Simulation summary

Calculations on Sc₂InGaO₆ (P-3m1, no. 164) with B3LYP yield a theoretical band gap of 3.8 eV.